Crystal  Space group  Theory  Result
Zn₃SeS₂  Cc  HSE06  computed Eg^dir 2.90 eV; mass per unit volume 4.48 g/cm^3; formation energy with respect to competing phases 6 meV/atom
CrSc₃O₆  R-3  HSE06  computed Eg^dir 5.03 eV
NbLi₅O₅  C2/m  HSE06  computed Eg^dir 5.57 eV; mass per unit volume 3.20 g/cm^3; formation energy with respect to competing phases 5 meV/atom
BiGa₂As  I-42d  HSE06+D3  computed Eg^dir 0.15 eV; computed Eg (with SOC) 0.00 eV; mass per unit volume 6.81 g/cm^3